When a C atom (in C2H3O2; bonded to 2 O and C) of the adsorbed product of the step OH* + AcOH → OAc* + H2O on hydroxylated β-Ga2O3(010), with 5.8 terminal OH and 5.8 bridging OH per nm² (coverage 0.73 per nm²) is calculated with r2SCAN on r2SCAN+rVV10 geometries (remark: the product may have lower forms), the Bader charge of C (ground state) is 1.59 e.

We ran r2SCAN on r2SCAN+rVV10 geometries on a C atom (bonded to 3 H and C) of intact adsorbed acetic acid on hydroxylated m-HfO2(001) at a bridging OH coverage of 7.6 nm⁻² (adsorbate coverage of 0.95 per nm²) (remark: at best metastable, as a reacted form is lower) and found that its Bader charge of C (ground state) is -0.04 e, its Bader charge of C (with the core hole, counting its charge) is -1.11 e and its adsorbate's gain of Bader electrons with the core hole (which overstates the charge transfer) is 0.10.